Calculated properties

DFT-r2SCAN predicts that the lithium praseodymium oxide LiPrO2 (space group #14) (remark: 4f levels left out) has an E above hull of 0.0 meV atom⁻¹ and a density ρ of 5.87 g/cm³.
r²SCAN+U predicts that NiSn(BO3)2 (space group #148) (at T = 300 K) has a 50% thermal conductivity accumulation frequency at 100 nm grain size of 116 1/cm and a 90% thermal conductivity accumulation frequency at 100 nm grain size of 274 1/cm.
Experiment gives Al2Si2O7 (high-pressure phase) a refractive index of 1.757 (at 589 nm, mean index, synthesised above about 100 kbar, possible OH content). DFT-HSE06 predicts that Al2Si2O7 (space group #12) has an optical permittivity ε_opt of 2.85, a RI of 1.69, a birefringence of 0.047, a sub-gap reflectivity R of 0.066 and an electronic polarizability αe of 9.80 Å³ per formula unit.
DFT-r2SCAN gives the magnesium scandium tin oxide MgSc2SnO6 (space group #146) (at T = 300 K) a heat-carrier mean free path (median) of 86 nm, a median group velocity of heat-carrying phonons of 4.0 km s⁻¹ and a median heat-carrier lifetime of 16 ps.